First-principles data

| Formula | Symmetry | Method | Remark | ΔEf [eV/atom] |
|---|---|---|---|---|
| tetragonal Ru3CuNi2Pt2 | I4mm | r²SCAN-L | doubtful: it includes the strain energy of another functional's geometry | 0.14 |